BaAgI₂Br [C2, monoclinic]; r2SCAN+D3(BJ); average volume per atom: 38.2 Å³ per atom
HfNb [Fd3̄m, cubic]; HSE12s; average volume per atom: 20.1 Å³ per atom
WCoPt [Imm2], +2% uniaxial strain along [010]; HSE06; average volume per atom: 13.6 Å³ per atom
Ca₂La₂Rh [P4/mmm, tetragonal]; r2SCAN+rVV10; average volume per atom: 36.5 Å³ per atom